When non-crystalline Si0.49C0.51 (ρ = 2.469 g/cm³) is calculated with r2SCAN+rVV10 (remark: a learned potential made the glass; the glass is under strong stress), the cell pressure is -12.4 GPa.
When non-crystalline B0.47N0.41C0.07H0.05 (ρ = 2.951 g/cm³) is calculated with r2SCAN+rVV10 (remark: a learned potential made the glass), the cell pressure is 7.9 GPa.
We ran r2SCAN+rVV10 on amorphous C70Si24H6 at 2.014 g/cm³ (remark: a learned potential made the glass) and found that its cell pressure is -2.9 GPa.
When amorphous Si74H26 at 2.096 g/cm³ is calculated with r2SCAN+rVV10 (remark: a learned potential made the glass), the cell pressure is 2.5 GPa.
When non-crystalline C0.51H0.49 (ρ = 1.626 g/cm³) is calculated with r2SCAN+rVV10 (remark: a learned potential made the glass), the cell pressure is 5.9 GPa.
When amorphous B61H23N16 at 2.078 g/cm³ is calculated with r2SCAN+rVV10 (remark: a learned potential made the glass), the scalar pressure is 4.612 GPa.
We ran r2SCAN+rVV10 on non-crystalline C0.57Si0.24B0.13H0.06 (ρ = 2.002 g/cm³) (remark: a learned potential made the glass) and found that its cell pressure is -3.1 GPa.
When amorphous B38N38H24 at 3.210 g/cm³ is calculated with r2SCAN+rVV10 (remark: a learned potential made the glass; the glass is under strong stress), the cell pressure is 47.7 GPa.
When non-crystalline Si0.71H0.29 (ρ = 2.056 g/cm³) is calculated with r2SCAN+rVV10 (remark: a learned potential made the glass), the cell pressure is 2.8 GPa.
When non-crystalline N12O7Si81 (ρ = 2.475 g/cm³) is calculated with r2SCAN+rVV10 (remark: a learned potential made the glass), the cell pressure is 1.5 GPa.
We ran r2SCAN+rVV10 on non-crystalline C69H13O7Si11 (ρ = 2.649 g/cm³) (remark: a learned potential made the glass) and found that its cell pressure is 7.2 GPa.
When non-crystalline Si0.76N0.24 (ρ = 2.615 g/cm³) is calculated with r2SCAN+rVV10 (remark: a learned potential made the glass), the cell pressure is 2.4 GPa.
We ran r2SCAN+rVV10 on amorphous Si50H33N17 at 1.855 g/cm³ (remark: a learned potential made the glass) and found that its cell pressure is -0.7 GPa.
When non-crystalline Si0.11B0.3C0.35N0.24 (ρ = 2.765 g/cm³) is calculated with r2SCAN+rVV10 (remark: a learned potential made the glass), the cell pressure is 4.8 GPa.
We ran r2SCAN+rVV10 on amorphous Si47C30N17H6 at 2.497 g/cm³ (remark: a learned potential made the glass) and found that its cell pressure is -9.5 GPa.
When non-crystalline Si0.72H0.22N0.06 (ρ = 1.981 g/cm³) is calculated with r2SCAN+rVV10 (remark: a learned potential made the glass), the cell pressure is -0.1 GPa.
We ran r2SCAN+rVV10 on amorphous C81H19 at 2.819 g/cm³ (remark: a learned potential made the glass; the glass is under strong stress) and found that its cell pressure is 17.8 GPa.
When non-crystalline Si0.82N0.18 (ρ = 2.577 g/cm³) is calculated with r2SCAN+rVV10 (remark: a learned potential made the glass), the cell pressure is 2.2 GPa.
We ran r2SCAN+rVV10 on non-crystalline Si0.6N0.21B0.11H0.08 (ρ = 2.279 g/cm³) (remark: a learned potential made the glass; the alloy has partly unmixed) and found that its cell pressure is -1.2 GPa.
We ran r2SCAN+rVV10 on amorphous N52Si48 at 2.982 g/cm³ (remark: a learned potential made the glass) and found that its cell pressure is -1.6 GPa.
We ran r2SCAN+rVV10 on non-crystalline Si0.57C0.43 (ρ = 2.589 g/cm³) (remark: a learned potential made the glass) and found that its cell pressure is -8.7 GPa.
When non-crystalline Si0.64C0.2H0.08N0.08 (ρ = 2.580 g/cm³) is calculated with r2SCAN+rVV10 (remark: a learned potential made the glass), the cell pressure is -0.8 GPa.
We ran r2SCAN+rVV10 on amorphous C50H31Si19 at 1.668 g/cm³ (remark: a learned potential made the glass) and found that its cell pressure is -0.8 GPa.
When amorphous C84Si9O7 at 2.307 g/cm³ is calculated with r2SCAN+rVV10 (remark: a learned potential made the glass), the cell pressure is -3.3 GPa.